{"formula": "I41/amd TiO2(101) on Pnma SrCO3(001)", "xc": "r2SCAN+rVV10 with HSE06 band edges", "VBO (TiO2 relative to SrCO3) [eV]": -0.757, "CBO (TiO2 relative to SrCO3) [eV]": -3.57}
{"formula": "Fm-3m NaCl(100) on Fm-3m BaF2(111)", "xc": "r2SCAN+rVV10 with HSE06 band edges", "VBO (NaCl relative to BaF2) [eV]": 1.80, "CBO (NaCl relative to BaF2) [eV]": -0.351}
{"formula": "BaF2(111) [Fm-3m] on ScCl3(0001) [R-3]", "xc": "r2SCAN+rVV10 with HSE06 band edges", "VBO (BaF2 relative to ScCl3) [eV]": -0.293, "CBO (BaF2 relative to ScCl3) [eV]": 3.39}
{"formula": "BaTiO3(010) [Amm2] on InP(110) [F-43m]", "xc": "r2SCAN+rVV10 with HSE06 band edges", "VBO (BaTiO3 relative to InP) [eV]": -3.12, "CBO (BaTiO3 relative to InP) [eV]": -0.989}
{"formula": "SnO2(101) [P42/mnm] on CuBS2(103) [I-42d]", "xc": "r2SCAN+rVV10 with HSE06 band edges", "VBO (SnO2 relative to CuBS2) [eV]": -2.44, "CBO (SnO2 relative to CuBS2) [eV]": -2.32}
{"formula": "Ga2O3(100) [C2/m] on SnO2(101) [P42/mnm]", "xc": "r2SCAN+rVV10 with HSE06 band edges", "VBO (Ga2O3 relative to SnO2) [eV]": 0.0917, "CBO (Ga2O3 relative to SnO2) [eV]": 1.41}
{"formula": "I4/mmm La2O2Te(101) on P63/mmc InSe(0001)", "xc": "r2SCAN+rVV10 with HSE06 band edges", "VBO (La2O2Te relative to InSe) [eV]": 1.46, "CBO (La2O2Te relative to InSe) [eV]": 2.96}
{"formula": "CdSe(110) [F-43m] on NbRuSb(110) [F-43m]", "xc": "r2SCAN+rVV10 with HSE06 band edges", "VBO (CdSe relative to NbRuSb) [eV]": -1.38, "CBO (CdSe relative to NbRuSb) [eV]": -0.985}
{"formula": "Al2O3(0001) [R-3c] on RuGa2(001) [Fddd]", "xc": "r2SCAN+rVV10 with HSE06 band edges", "VBO (Al2O3 relative to RuGa2) [eV]": -4.01, "CBO (Al2O3 relative to RuGa2) [eV]": 3.60}
{"formula": "ZnSe(110) [F-43m] on Rb2Se(110) [Fm-3m]", "xc": "r2SCAN+rVV10 with HSE06 band edges", "VBO (ZnSe relative to Rb2Se) [eV]": 0.257, "CBO (ZnSe relative to Rb2Se) [eV]": -0.0324}
{"formula": "LiF(100) [Fm-3m] on AgInTe2(001) [I-42d]", "xc": "r2SCAN+rVV10 with HSE06 band edges", "VBO (LiF relative to AgInTe2) [eV]": -3.65, "CBO (LiF relative to AgInTe2) [eV]": 7.40}
{"formula": "KTaO3(100) [Pm-3m] on BaTiO3(100) [Amm2]", "xc": "r2SCAN+rVV10 with HSE06 band edges", "VBO (KTaO3 relative to BaTiO3) [eV]": -0.711, "CBO (KTaO3 relative to BaTiO3) [eV]": -0.796}
{"formula": "Fm-3m BaF2(111) on Pm-3m LaAlO3(110)", "xc": "r2SCAN+rVV10 with HSE06 band edges", "VBO (BaF2 relative to LaAlO3) [eV]": -3.51, "CBO (BaF2 relative to LaAlO3) [eV]": 0.457}
{"formula": "NaCl(100) [Fm-3m] on RbPrSe2(10-14) [R-3m]", "xc": "r2SCAN+rVV10 with HSE06 band edges", "remark": "4f levels left out", "VBO (NaCl relative to RbPrSe2) [eV]": -2.67, "CBO (NaCl relative to RbPrSe2) [eV]": 1.50}
{"formula": "PbTe(111) [Fm-3m] on SnSe(100) [Pnma]", "xc": "r2SCAN+rVV10 with HSE06 band edges", "VBO (PbTe relative to SnSe) [eV]": 0.561, "CBO (PbTe relative to SnSe) [eV]": -0.0366}
{"formula": "P-3m1 La2O3(0001) on Pm-3m SrTiO3(100)", "xc": "r2SCAN+rVV10 with HSE06 band edges", "VBO (La2O3 relative to SrTiO3) [eV]": 0.156, "CBO (La2O3 relative to SrTiO3) [eV]": 2.09}